formula; case; method; remark; BE(Mo 3d5/2) relative to the Fermi edge with single-line experimental calibration [eV]; Mo 3d5/2 binding energy shift relative to the substrate peak [eV]
adsorbate-free Mo(110); "surface Mo atom (bonded to H and 10 Mo, and to C of the adsorbate; 0.1 Å above the adsorbate-free surface's top heavy atom; one of 2 alike) beside reacted C2H4 (split into C2H2 (on Mo) and 2 × H (on Mo)), adsorbed at an areal density of 0.89/nm²"; RPBE ΔSCF on r2SCAN+rVV10 geometries; other products may be lower; 227.94; 0.05